r²SCAN predicts that a (22-1)-oriented intermetallic Ag2Au2In surface in No. 15 has a surface energy of 0.84 J/m².

r²SCAN predicts that the (112) surface of MgRhSi in Pnma has a surface energy of 1.36 J/m².

r²SCAN predicts that the (112) facet of copper aluminum tin selenide (CuAlSnSe4) in No. 82 has a surface energy of 0.45 J/m².

r²SCAN gives the (10-1) surface of HgTeO3 in P-1 a surface energy of 0.23 J/m².

r²SCAN predicts that the (11-21) facet of hafnium nickel antimonide (Hf6NiSb2) in No. 189 (spin polarisation off) has a surface energy of 1.78 J/m².

r²SCAN predicts that the (311) surface of Hf2TiO6 in Pbcn has a surface energy of 1.31 J/m².

r2SCAN+rVV10 predicts that the (110) surface of TiV2Mo in Immm has a surface energy of 2.85 J/m².

r²SCAN gives a (10-2)-oriented Magnéli phase V5O9 surface in No. 2 a surface energy of 0.93 J/m².